Computed values

With r2SCAN, we obtain for Lu₂Si₂O₇ (C2/m) ([001]–[010] shear strain: +2.25%) a hole mass (harmonic mean over directions) of 2.708 m_e, an energy relative to the unstrained cell of 1.566 meV/atom and a shear stress of 1.779 GPa. Calculations on C8H10BrNO (P-1) with LDA (remark: doubtful) yield a hole mass (harmonic mean over directions) of 5.832 m_e. With r2SCAN, we obtain for indium aluminum nitride (InAl₅N₆) (P3m1) (-3% (0001) biaxial strain) a hole mass (harmonic mean over directions) of 0.789 m_e and a mean in-plane stress, positive in tension of -14.43 GPa. With LMBJ, we obtain for yttrium scandium gallium nitride (Y₂ScGaN₄) (C2) a hole mass (harmonic mean over directions) of 0.471 m_e. With LAK, we obtain for CSe₂ (P4₂/mnm) ([110]–[001] shear strain: +2.25%) (remark: doubtful) a hole mass (harmonic mean over directions) of 0.935 m_e. With SCAN+rVV10, we obtain for SrCdYTaO₆ (F-43m) a hole mass (harmonic mean over directions) of 0.603 m_e. Calculations on cadmium tin magnesium telluride (CdSnMg₂Te₄) (I-4) with AM05 yield a hole mass (harmonic mean over directions) of 0.589 m_e. With PBEsol, we obtain for thallium lead molybdenum oxide (Tl₂PbMo₂O₈) (R-3m) (remark: doubtful) a hole mass (harmonic mean over directions) of 1.218 m_e. With LAK, we obtain for strontium titanium oxide (SrTiO₃) (I4/m) (+2% (001) biaxial strain) a hole mass (harmonic mean over directions) of 2.309 m_e. Calculations on potassium lanthanum zirconium oxide (KLaZr₂O₆) (P4/mmm) with r2SCAN (remark: doubtful) yield a hole mass (harmonic mean over directions) of 1.605 m_e. With rev-vdW-DF2, we obtain for MgCdSn4O6 (Pm) a hole mass (harmonic mean over directions) of 1.641 m_e. Calculations on Li2HgGeS2Se2 (Fmm2) (-1% biaxial strain in the (001) plane) with GLLB-SC (remark: doubtful) yield a hole mass (harmonic mean over directions) of 1.095 m_e. With SCAN+rVV10, we obtain for cesium actinium sulfide (CsAcS₂) (P6₃/mmc) (remark: doubtful) a hole mass (harmonic mean over directions) of 1.397 m_e. Calculations on CsCaP (P4/nmm) with LDA (VWN) yield a hole mass (harmonic mean over directions) of 1.073 m_e. With PBEsol, we obtain for Rb₂TeO₂F₄ (I4/m) (remark: doubtful) a hole mass (harmonic mean over directions) of 5.141 m_e. With r²SCAN+D3(BJ), we obtain for C₉H₇N₅ (P-1) (under 3 GPa pressure) (remark: doubtful: the cell isn't fully relaxed) a hole mass (harmonic mean over directions) of 2.894 m_e. Calculations on KBa₂O₆I (R-3) (+1.6% strain along [11-20], no Poisson relaxation) with vdW-DF-cx (remark: doubtful) yield a hole mass (harmonic mean over directions) of 2.485 m_e. Calculations on MoO₃-II (P2₁/m) ([100]–[010] shear strain: +3%) with LDA yield a hole mass (harmonic mean over directions) of 1.707 m_e. Calculations on WMoSSe₃ (Pm) (-1.6% [010] uniaxial strain) with r²SCAN+D3(BJ) yield a hole mass (harmonic mean over directions) of 0.883 m_e, an energy relative to the unstrained cell of 3.346 meV/atom and a uniaxial stress, positive in tension of -3.330 GPa. Calculations on S₂As₂O₉ (P2₁/c) (under 1 GPa pressure) with r²SCAN+D3(BJ) yield a hole mass (harmonic mean over directions) of 2.263 m_e. With LDA, we obtain for TlAuSe (Cmcm) (remark: doubtful: the gap is so narrow that the bands may be inverted) a hole mass (harmonic mean over directions) of 0.552 m_e. With HISS+SOC, we obtain for CBr₄ (I-42m) (remark: doubtful) a hole mass (harmonic mean over directions) of 2.531 m_e. With LAK, we obtain for Ca₄Mg₂As₂BiSb (Cm) a hole mass (harmonic mean over directions) of 0.412 m_e. With LDA, we obtain for C₇H₅FO₂ (P2₁) (remark: doubtful) a hole mass (harmonic mean over directions) of 4.615 m_e. Calculations on COS (R3m) (+1% (10-10) biaxial strain) with TASK (remark: doubtful) yield a hole mass (harmonic mean over directions) of 5.126 m_e. With LDA, we obtain for Cu2TiSe2Te (Imm2) (-3% biaxial strain in the (001) plane) (remark: doubtful: the gap is so narrow that the bands may be inverted) a hole mass (harmonic mean over directions) of 0.503 m_e. With rVV10, we obtain for C₈H₄N₂S₂ (P2₁/c) (under 2 GPa pressure) a hole mass (harmonic mean over directions) of 2.100 m_e. Calculations on C₆H₃Cl₃ (C2/c) with LDA yield a hole mass (harmonic mean over directions) of 2.140 m_e. Calculations on La₃Al₁₅Ge₅O₃₇ (Cc) with r²SCAN+D3(BJ) (remark: doubtful: the cell isn't fully relaxed) yield a hole mass (harmonic mean over directions) of 3.601 m_e. With r2SCAN, we obtain for barium lanthanum magnesium sulfide (BaLa₂MgS₅) (I4/mcm) a hole mass (harmonic mean over directions) of 0.754 m_e. With r2SCAN, we obtain for Y6IrO12 (R-3) (+4.5% uniaxial strain along [0001], other dimensions held) (remark: doubtful) a hole mass (harmonic mean over directions) of 3.527 m_e. With LDA, we obtain for Sr2GeO2Se2 (C2/m) a hole mass (harmonic mean over directions) of 0.806 m_e.